r²SCAN+rVV10 predicts that C7H6BNO2 (P21/c) has a ΔE$_{hull}$ of 244 meV/atom, an E$_{coh}$ of 5.36 eV per atom and a calculated density of 1.50 g/cm³.
HSE06 predicts that SrLiB$_{9}$O$_{15}$ (#161) has a calculated E$_{gap}$ of 7.5 eV.
r²SCAN predicts that NpSc$_{3}$Na$_{4}$S$_{8}$ (#166) has a n(Sc 3d) per atom summed over filled states of 1.6, a n(Np 6d) per atom summed over filled states of 2.1, a n(Np 5f) per atom summed over filled states of 4.2, a centre of gravity of the occupied Np 5f states with respect to the top of the valence band of -0.63 eV, a n(S 3p) per atom summed over filled states of 4.9 and a centre of gravity of the occupied S 3p states with respect to the top of the valence band of -3.46 eV.
r²SCAN+rVV10 gives Zn$_{3}$Ba$_{5}$ (#123) a bulk modulus of 16 GPa.
r²SCAN gives Ca2MgReN4 (Pmn21) a magnitude of m$_{s}$(Re) with SOC of 0.26 μ_B.
r²SCAN gives Sn$_{2}$InPt$_{3}$Y$_{3}$ (#38) a ρλ along the worst axis of 45.5 ×10⁻¹⁶ Ω m².
r²SCAN predicts that PdCaO$_{3}$ (#74) has an EFG V$_{zz}$ (Ca) of -3.18 ×10²¹ V/m², an electric field gradient asymmetry η at the calcium nucleus of 0.45, a Ca quadrupolar coupling constant C$_{Q}$ (absolute value) of 3.14 MHz and a highest nuclear quadrupole resonance frequency of calcium of 0.659 MHz.
r²SCAN+rVV10 predicts that C$_{15}$H$_{12}$MoN$_{2}$O$_{6}$ (#2) has an electron mass parallel to the a-axis of 13 m₀.
r²SCAN predicts that LaSrB$_{12}$ (#123) has a g(E$_{F}$) of 0.076 per eV per atom.
r²SCAN predicts that FeLi$_{4}$H$_{6}$ (#229) has a n(Fe 3d) per atom summed over filled states of 7.3, a centre of gravity of the occupied Fe 3d states with respect to the top of the valence band of -0.60 eV, a n(H 1s) per atom summed over filled states of 1.4 and a centre of gravity of the occupied H 1s states with respect to the top of the valence band of -3.54 eV.
r²SCAN shifted to the HSE06 gap predicts that Er$_{2}$BaSi$_{3}$O$_{10}$ (#11) (remark: 4f levels left out) has a threshold energy for direct absorption of 1 per micrometer of 7.14 eV, a calculated absorption onset relative to the band gap of 0.50 eV, a threshold energy for direct absorption of 10 per micrometer of 8.01 eV, an absorption coefficient at 589 nm from direct transitions of 0.00 per μm and a photovoltaic efficiency limit of a 0.5 μm film from direct optical transitions of 0.0 %.
r²SCAN gives PaYN$_{2}$Se (#107) a n(N 2p) per atom summed over filled states of 3.8, a centre of gravity of the occupied N 2p states with respect to the top of the valence band of -2.24 eV, a n(Se 4p) per atom summed over filled states of 4.7 and a centre of gravity of the occupied Se 4p states with respect to the top of the valence band of -1.68 eV.
r²SCAN predicts that MgY$_{2}$S$_{4}$ (#36) has a C$_{44}$ of 42.2 GPa, a C$_{55}$ of 23.5 GPa and a C$_{66}$ of 41.1 GPa.
r²SCAN+U predicts that iron(II) tantalate (#136) has a mean Fe Bader volume of 9.5 Å³, a mean Ta Bader volume of 9.0 Å³ and a mean O Bader volume of 12.9 Å³.
r²SCAN gives Ga$_{4}$Ir$_{3}$CoCa$_{2}$ (#115) a D(E$_{F}$) with spin-orbit interaction of 0.46 per eV per atom.
r²SCAN predicts that SrCuSbS3 (P21/m) has an EFG V$_{zz}$ (Sr) of 1.92 ×10²¹ V/m², an electric field gradient asymmetry η at the strontium nucleus of 0.92, a Sr quadrupolar coupling constant C$_{Q}$ (absolute value) of 14.1 MHz, a highest nuclear quadrupole resonance frequency of strontium of 2.19 MHz, an EFG V$_{zz}$ (Cu) of 1.55 ×10²¹ V/m² and an electric field gradient asymmetry η at the copper nucleus of 0.52.
r²SCAN+rVV10 gives ordered K$_{1.5}$Li$_{1.5}$As (#166) a first-neighbor distance r(Li–As) of 2.47 angstrom, a first-neighbor distance r(K–As) of 3.30 angstrom and a shortest K–K distance of 3.69 angstrom.
r²SCAN gives LaAu2ZnAl2 (P-3m1) a real part of the relative permittivity at 633 nm of -4.7 and an optical dielectric constant (imaginary part, 633 nm) of 20.
r²SCAN+rVV10 gives YCsSiS$_{4}$ (#4) an EFG V$_{zz}$ (Cs) of 6.59 ×10²¹ V/m², an electric field gradient asymmetry η at the cesium nucleus of 0.35, a Cs quadrupolar coupling constant C$_{Q}$ (absolute value) of 0.546 MHz, a highest nuclear quadrupole resonance frequency of cesium of 0.116 MHz, an EFG V$_{zz}$ (Y) of 3.81 ×10²¹ V/m² and an electric field gradient asymmetry η at the yttrium nucleus of 0.98.
r²SCAN gives Pt$_{2}$MoTi (#123) a ΔE$_{f}$ of -0.7 eV per atom.
r²SCAN gives Au$_{2}$CuTi (#59) a first-neighbor distance r(Ti–Au) of 2.69 angstrom and a first-neighbor distance r(Cu–Au) of 2.70 angstrom.
r²SCAN+rVV10 predicts that Al$_{2}$HgTe$_{4}$ (#82) has a m* of holes parallel to the (001) plane of 0.62 m₀ and a m*$_{h}$,∥c of 0.66 m₀.
r²SCAN gives Mg2TaN3 (Cmc21) a r2SCAN gap without SOC of 3.42 eV.
r²SCAN predicts that zinc-blende cobalt mononitride has a mean Co Bader volume of 9.0 Å³ and a mean N Bader volume of 10.2 Å³.